| compound | space group | system | theory | heat of formation [eV per atom] | lab value |
|---|---|---|---|---|---|
| Rb2CuVS4 | Fddd | - | r2SCAN | -1.22 | - |
| Na2CdSnS4 | I-42m | - | r²SCAN+rVV10 | -0.91 | - |
| Pr2GaTe | Cmcm | - | r2SCAN | -1.21 | - |
| Sc10As3Te3 | P-62m | - | PBEsol | -1.03 | - |
| TiSCl | Pmmn | - | r²SCAN+rVV10 | -1.79 | - |
| LaMgGa3 | I-4m2 | no spin | r²SCAN+rVV10 | -0.57 | - |
| MoAl2 | P6_222 | - | r2SCAN | -0.17 | - |
| Na2ZnSnO4 | Pc | - | r²SCAN+rVV10 | -1.76 | - |
| Sc7Sb2Te2 | Imm2 | - | r2SCAN | -0.92 | - |
| BiGe4Te5 | Immm | - | r²SCAN+rVV10 | 0.00 | - |
| Ta2Cr3Si | P6_3/mmc | - | r²SCAN+rVV10 | -0.30 | - |
| SrPtSi3 | I4mm | - | r2SCAN | -0.69 | - |
| zeta′-Au5Sn | - | - | r2SCAN | -0.01 | formation enthalpy -0.0601 eV/atom (ζ′, hcp) |
| bcc Sr | - | - | r²SCAN+rVV10 | 0.01 | - |
| Ti6Pt7Al16 | Fm-3m | - | r2SCAN | -0.88 | - |
| podlesnoite (BaCa2(CO3)2F2) | - | - | r2SCAN | -2.86 | - |
| TmV3O9 | C2/c | - | r²SCAN+U | -2.71 | - |
| Tl3NbS4 | I-43m | - | r²SCAN+rVV10 | -0.77 | - |
| defect chalcopyrite CdAl2S4 | I-4 | - | r2SCAN | -1.16 | - |
| Cr(SO4)F | C2/c | - | r²SCAN+U | -2.04 | - |
| Ga4SnC4 | P63mc | - | r2SCAN | 0.56 | - |
| Ta4CN3 | Pm-3m | - | r2SCAN | -0.91 | - |
| LiRh2Ge | Fm-3m | - | r2SCAN | -0.67 | - |
| NiCu2Zn | P4/mmm | - | OFR2 | -0.13 | - |